crystal  space group  case  method  remark  isotropic ²⁷Al hyperfine coupling a [MHz]  axial ²⁷Al hyperfine coupling b (A∥ = a + 2b) [MHz]
sapphire (aluminum(III) oxide)  -  defect pair of a H interstitial and Ge at the Al position, charge -1, spin 1/2, about C3 symmetry, nucleus: Al with 6 O at 1.80 to 1.99 Å, 3.83 Å from the atom with the most spin, mean of 3 alike  PBEsol on HSE06 geometries  the isotropic part lacks core polarization  5.17  0.57
wurtzite AlN  P63mc  interstitial N, charge +1, spin 1, about Cs symmetry, nucleus: Al with 4 N at 1.84 to 1.89 Å, 1.89 Å from the atom with the most spin, mean of 2 alike  PBEsol on HSE06 geometries  the isotropic part lacks core polarization  24.5  4.55